Calculated properties

- Sr<sub>3</sub>PbO (No. 221), in the Ba<sub>3</sub>PbO lattice: PBEsol average distance from each atom to its closest neighbor 2.938 Å, avg. NN distance at the Sr site (2 neighbors) 2.714 Å